First-principles data

Crystal  Space group  Theory  Result
Al3P2As  P3m1  GFN1-xTB (tight binding)  B_0 69 GPa
ordered Hg0.75Cd0.25Se0.5Te0.5  R3m  r2SCAN  theoretical density 7.214 g cm⁻³; average nearest-neighbor distance 2.722 angstrom; a-axis lattice constant 4.513 angstrom; unit cell dimension c 44.13 angstrom; mean Cd-site bond distance (CN = 4) 2.747 angstrom